Calculated properties

## wurtzite GaN, Tiᵢ, charge +1, spin 3/2, about C3v symmetry, nucleus: Ga with 4 N at 1.84 to 2.05 Å and 1 Ti at 2.34 Å, 2.34 Å from the atom with the most spin, mean of 3 alike
DFT-HSE06 results
remark: the ground state is unsure
⁶⁹Ga quadrupolar coupling constant CQ: -57.1 MHz
asymmetry parameter of the electric-field-gradient (EFG) tensor: 0.06
spin density integrated over the atom's Voronoi cell: 0.059 electrons
site-projected net spin of s character (PAW sphere): 0.009 electrons
local p-channel spin population (PAW-sphere projection): 0.019 electrons
d-orbital spin population in the atom's PAW sphere: 0.020 electrons